LDA predicts that wurtzite-type ZnO with beryllium substituted on 25% of the cation sites ((0001) film, -2% epitaxial strain, one Zn36Be12O48 SQS supercell) (remark: not checked against measurements; linear only in small strains) has a longitudinal acoustic velocity along c (open circuit) of 7.36 km s⁻¹.
LAK with a full core hole on r²SCAN geometries gives an O atom (neighbours Ga at 1.80 Å (which has 4 O), Ga at 1.96 Å (5 O), In at 2.05 Å (7 O)) in non-crystalline In-Ga oxide of metal composition In:Ga = 1:1 (quenched structure 1, no defects, broadening of 1 eV, energy axis shifted so the ZnO peak matches experiment) (remark: such values missed their lab check; a learned potential made the glass) an O K-edge XANES onset energy at σ = 0.25 Mb of 532.36 eV, an O K-edge absorption centroid position in the 528–548 eV window of 539.09 eV, an O K-edge XAS peak position (1st of 3 peaks) of 533.8 eV, an O K-edge photoabsorption peak location (no. 2 of 3) of 536.8 eV and an O K-edge photoabsorption peak location (no. 3 of 3) of 540.7 eV.
transition-state theory on r²SCAN+rVV10 gives the reaction O-H* + HfCl4 → O-HfCl3* + HCl on β-Si3N4(0001) with 6.0 OH and 6.0 NH per nm² (1.50 nm² cell, gas at 10 Pa) (remark: not checked against measurements; the slab has a lower form) an activation energy from the local Arrhenius slope for gaseous product desorption at 250 °C of 0.33 eV, a log10 of the pre-exponential factor for product desorption in s⁻¹ at 250 °C of 14.7 and a log10 of the desorption rate constant of the gaseous product in s⁻¹ at 250 °C of 11.5.
RPBE predicts that N2/(2×1)-O/W(110) with half a monolayer of threefold-site O (intact molecule, surface coverage 0.88 nm^-2) has a shortest adsorbate–surface N–W distance of 2.15 angstrom.
r²SCAN+rVV10 gives the reaction N (adatom) + Si (top layer) → N (top layer) + Si (adatom) (an adatom's exchange into the top layer) on clean Si(001)-2x1 with its in-plane lattice constant changed by +1.5% (2.44 nm² surface cell) (remark: not checked against measurements) a reaction energy of 0.61 eV.
HSE06 on r²SCAN+rVV10 geometries gives a free-standing (112)-oriented anatase TiO2 film (I41/amd, 6 cation layers thick) (HF uptake: 3 per 29 Å² per face) (remark: not checked against measurements; some molecules are loosely bound and turn easily; sensitive to the arrangement of H; the k-mesh can miss a band edge) an average ionization potential of the two surfaces of 8.99 eV, an electron affinity E_vac − E_C (avg. of both sides) of 5.03 eV and a calculated E_gap (counting any surface states) of 3.96 eV.
RPBE//rev-vdW-DF2 predicts that the loss of one O atom from adsorbed HCOOH to the Rh(211) surface, leaving CHOH* and O* (remark: not checked against measurements) has a reaction energy relative to isolated adsorbed species, without coadsorbate interactions of 0.02 eV.
r²SCAN-D4//ωB97X-D3(BJ) predicts that the gas-phase reaction RuCp2 + Si(OH)(NH2)3 → Ru(OSi(NH2)3)Cp + CpH (second reactant: a molecular model of a silanol on nitride; surface modeled: silicon nitride) (remark: not checked against measurements; the new group bends back onto the metal, which a surface may not allow) has a Δ_rH(298 K) of 192.8 kJ mol⁻¹.